Rb₃OI in Pm3̄m, no. 221 by r²SCAN → calculated hydrostatic band-gap deformation potential (∂E_g/∂ ln V) -1.67 eV, bandgap shift per unit pressure 88.6 meV per GPa, calculated change in the minimum direct gap per unit volumetric strain -1.67 eV